Computed values

* BeAl2S4 (I-4), (121) surface: r2SCAN meta-GGA E_surf 0.8 J/m2
* Cr2TcS4 (C2/m): time-dependent r2SCAN main peak position of the TDDFT energy-loss function 23.4 eV
* InAlSe3 (P6_1): r2SCAN+rVV10 with independent particles and HSE06's gap, at long wavelengths static birefringence Δn (IPA) 0.019, long-wavelength refractive index (IPA) 2.52
* CsAgTe2 (C2/m): r2SCAN+rVV10 calculated energy gap 0.4 eV
* Ca4Se3 (R-3m): r2SCAN meta-GGA cell volume per atom 29 Å³/atom
* Pb(BF4)Cl (Pmn2_1): r2SCAN+rVV10 shear modulus of elasticity 18 GPa, elastic modulus 49 GPa
* La2FeAlO6 (R-3): r2SCAN with the gap of HSE06, with independent particles imaginary part of the film's refractive index at 193 nm 0.34, n (film, λ = 193 nm) 2.38
* BaTe2 (I4/mcm): HSE06 hybrid DFT cell volume per atom 39 Å³/atom
* Zn3BeTe4 (I-42m): r2SCAN meta-GGA magnetization M 0.0 μ_B/atom
* Y2C2Te(31-1) slab (C2/c): r2SCAN meta-GGA E_surf 0.6 J/m2
* Ba2Ta3O9 (P-3m1): r2SCAN meta-GGA B0 208 GPa
* PrIrSb (Pnma): r2SCAN meta-GGA cell volume per atom 23 Å³/atom
* GaAlI4(100) slab (Pnna): r2SCAN meta-GGA E_surf 0.0 J/m2
* Y3AsSe2 (Immm): DFT (PBEsol) Allen–Dynes logarithmic average frequency 15.5 meV, intrinsic London penetration depth 44 nm, ξ_clean 4168 nm, λ × mean-squared phonon energy 113 meV²
* V2ReC(10-10) slab (P6_3/mmc): r2SCAN meta-GGA work function φ 4.7 eV
* L21 ScPd2In: Meep, on r2SCAN polarization extinction ratio (PER) of the wire grid at 365 nm 29.9 dB, WGP transmission T (λ = 365 nm) 65 %
* PdZn2 (Cmm2): r2SCAN, for the best-conducting or the mean polarisation lowest plasmon energy for the electric field along the most conductive direction or averaged over directions 11.82 eV
* HfRh3B(100) slab (Pm-3m): r2SCAN meta-GGA work function φ 4.1 eV
* Cu2CdSiTeSe3 (Cm): an optimally tuned hybrid (PBE-based) optimally tuned short-range exact-exchange fraction 27.2 %, quadratic spread of the Wannier function used to tune the functional 0.71 Å²
* TiV15O24 (P1), element: V: PBEsol+U+V average U value from linear response theory 6.11 eV, mean extended Hubbard parameter V for metal–ligand pairs (linear response) 1.11 eV, PBEsol+U+V d-orbital weight at the VBM 74 %
* Sc2WC2 (P-3m1): r2SCAN meta-GGA cell volume per atom 14 Å³/atom
* rhombohedral BiFeO3, start: r²SCAN: G₀W₀@r2SCAN QP gap Eg from r2SCAN-based G0W0 2.85 eV, minimum spin-conserving direct band gap (r2SCAN+G0W0) 2.92 eV, splitting between majority- and minority-spin conduction band minima in r²SCAN-based G0W0 0.00 eV, valence band edge spin splitting (G0W0 on r2SCAN) 0.00 eV
* As4Se3S3 (Pmc21): r2SCAN meta-GGA calculated Kane energy EP of the lowest direct interband transition 0.62 eV
* CaAgSn (P-6m2): DFT (PBEsol) shear modulus of elasticity 35 GPa, elastic modulus 88 GPa